First-principles data

## 4H-silicon carbide, Si self-interstitial, total magnetic moment 1 μB for q = +3 and 0 μB for q = +2
HISS results
remark: one charge is never the lowest (negative U); such values missed their lab check
relaxation energy (charge +3, from the geometry of charge +2): 0.42 eV
Huang Rhys factor (charge +3, from the geometry of charge +2): 5.1
effective phonon energy (charge +3, along the +3/+2 configuration coordinate): 75 meV
relaxation energy (charge +2, from the geometry of charge +3): 0.39 eV
Huang Rhys factor (charge +2, from the geometry of charge +3): 4.8
effective phonon energy (charge +2, along the +3/+2 configuration coordinate): 74 meV

## monoclinic hafnium oxide, Ir interstitial, total magnetic moment 1 μB for q = 0 and 0 μB for q = -1, metastable configuration at q = -1
r²SCAN results
remark: one charge is never the lowest (negative U); such values missed their lab check
relaxation energy (charge 0, from the geometry of charge -1): 1.25 eV
Huang Rhys factor (charge 0, from the geometry of charge -1): 43
effective phonon energy (charge 0, along the 0/-1 configuration coordinate): 25 meV
relaxation energy (charge -1, from the geometry of charge 0): 1.27 eV
Huang Rhys factor (charge -1, from the geometry of charge 0): 40
effective phonon energy (charge -1, along the 0/-1 configuration coordinate): 27 meV

## α-quartz SiO2 [P3221], P on O's site, net spin 1 μB at charge +4 and 0 μB at charge +3, in a metastable form at charge +3
HISS results
remark: it has rearranged away from the named sites; one charge is never the lowest (negative U); a lower electronic state was found; an unsure charge correction; such values missed their lab check
relaxation energy (charge +4, from the geometry of charge +3): 1.22 eV
Huang Rhys factor (charge +4, from the geometry of charge +3): 26
effective phonon energy (charge +4, along the +4/+3 configuration coordinate): 38 meV
relaxation energy (charge +3, from the geometry of charge +4): 1.18 eV
Huang Rhys factor (charge +3, from the geometry of charge +4): 29
effective phonon energy (charge +3, along the +4/+3 configuration coordinate): 33 meV

## 2H-aluminum nitride, C interstitial, total magnetic moment 0 μB for q = +2 and 1 μB for q = +1, metastable configuration at q = +2
DD-r2SCAN results
remark: such values missed their lab check
relaxation energy (charge +2, from the geometry of charge +1): 1.46 eV
relaxation energy (charge +1, from the geometry of charge +2): 1.55 eV

## wurtzite gallium nitride, W interstitial, total magnetic moment 2 μB for q = +2 and 1 μB for q = +1, metastable configuration at q = +1
DD-r2SCAN results
remark: such values missed their lab check
relaxation energy (charge +2, from the geometry of charge +1): 0.60 eV
Huang Rhys factor (charge +2, from the geometry of charge +1): 18
effective phonon energy (charge +2, along the +2/+1 configuration coordinate): 28 meV
relaxation energy (charge +1, from the geometry of charge +2): 0.55 eV
Huang Rhys factor (charge +1, from the geometry of charge +2): 17
effective phonon energy (charge +1, along the +2/+1 configuration coordinate): 27 meV

## diamond cubic Si [Fd-3m], interstitial Hf, net spin 3 μB at charge +1 and 2 μB at charge 0
DD-r2SCAN results
remark: the spin is unsure; such values missed their lab check
relaxation energy (charge +1, from the geometry of charge 0): 0.06 eV
Huang Rhys factor (charge +1, from the geometry of charge 0): 2.0
effective phonon energy (charge +1, along the +1/0 configuration coordinate): 28 meV
relaxation energy (charge 0, from the geometry of charge +1): 0.05 eV
Huang Rhys factor (charge 0, from the geometry of charge +1): 1.9
effective phonon energy (charge 0, along the +1/0 configuration coordinate): 28 meV

## monoclinic gallium oxide, Ag at the Ga position, Ga sublattice position coordinated by 6 O atoms, mean separation 2.00 Å, total spin magnetization 1 μB (charge state +1), 2 μB (charge state 0)
r²SCAN results
remark: such values missed their lab check
relaxation energy (charge +1, from the geometry of charge 0): 0.70 eV
Huang Rhys factor (charge +1, from the geometry of charge 0): 14
effective phonon energy (charge +1, along the +1/0 configuration coordinate): 40 meV
relaxation energy (charge 0, from the geometry of charge +1): 0.87 eV
Huang Rhys factor (charge 0, from the geometry of charge +1): 18
effective phonon energy (charge 0, along the +1/0 configuration coordinate): 41 meV

## beta-silicon nitride, Fe interstitial, total magnetic moment 3 μB for q = +1 and 2 μB for q = 0
HISS results
remark: such values missed their lab check
relaxation energy (charge +1, from the geometry of charge 0): 0.57 eV
Huang Rhys factor (charge +1, from the geometry of charge 0): 6.2
effective phonon energy (charge +1, along the +1/0 configuration coordinate): 79 meV
relaxation energy (charge 0, from the geometry of charge +1): 0.55 eV
Huang Rhys factor (charge 0, from the geometry of charge +1): 6.0
effective phonon energy (charge 0, along the +1/0 configuration coordinate): 76 meV